Calculated properties

compound, case, theory, remark, adsorption energy E_ads (negative = bound) [eV]
HCN adsorbed on Si-terminated tetragonal WSi2(112) precovered with 14.5 Si per nm², 1.24 nm² cell, r2SCAN+rVV10//rev-vdW-DF2, the same calculation in rev-vdW-DF2 missed its lab check on clean surfaces; an adsorbed state may be short-lived; the search may have missed a lower arrangement of the layer, -1.93